Computed values

LaF$_3$(0001) slab, ligand transfer F* + TiCl4 → Cl* + TiFCl3, which hands Cl to a top La atom (originally bonded to 9 F), lateral cell area of 1.33 nm² by r2SCAN+rVV10 (remark: other bonds change too) => new Cl–La bond length in the product 2.92 Å